DFT results

Task: estimate the DFT (r2SCAN) result for a Mn_Pd center in MnP-type palladium monosilicide (site fraction 1/16).
Answer: density of states N(E) averaged over approximately EF ± 0.4 eV 0.261 states/eV per atom

Task: estimate the PET-OMAD-S (machine-learned potential) result for AlGa5In2P6Sb2 (Pm, #6).
Answer: atomic volume 23.5 Å3/atom

Task: estimate the DFT (r2SCAN) result for a Hf_Ti center (site 3 of 3) in NbRu6Ta2Ti3 (Fmm2, #42) (site fraction 1/6).
Answer: density of states N(E) averaged over approximately EF ± 0.4 eV 1.026 states/eV per atom

Task: estimate the DFT (r2SCAN) result for Zn5Se3Te2 (R3m).
Answer: directionally averaged hole effective mass (harmonic mean) 0.296 mₑ

Q: What does DFT (r2SCAN) give for an Al3AuSi2Y3(10-10) slab (P-62m, #189) (17.9 Å thick)?
A: The γ_surf is 1.11 J/m2.

Q: What does hybrid DFT (HSE06) give for Ir substituting for Co in VCo2Ga (Fm-3m) (25% Ir)?
A: The density of states N(E) averaged over approximately EF ± 0.4 eV is 0.236 states/eV per atom, the spin polarization ratio near the Fermi energy is 37.44 %, the total spin magnetic moment of the cell is 4.14 μB and the largest atomic spin magnetic moment is 1.720 μB.

Q: What does DFT-PBEsol give for a (10-10)-cut slab of Cr2Ti (~8 Å thick)?
A: The workfunction is 4.10 eV.

Task: estimate the hybrid DFT (HSE06) result for a neutral Fe vacancy in Fe4Pt5Ni4 (P-1) (26-atom cell).
Answer: density of states N(E) averaged over approximately EF ± 0.4 eV 0.274 states/eV per atom, spin polarization ratio near the Fermi energy -14.31 %, total spin magnetic moment of the cell 35.45 μB and largest atomic spin magnetic moment 3.639 μB